compound; symmetry; case; method; volume per atom [Å^3/atom]
MgCrF5; C2/c; spins parallel; GGA-PBEsol; 11.9